Compound; Symmetry; Functional; Remark; Energy of mixing from TlSeO3F and TlTeO3F in the P21/m structure [meV/atom]
Tl2TeSeO6F2; Pm; r²SCAN; doubtful: the cell and its end members may not have kept one structure; -0.872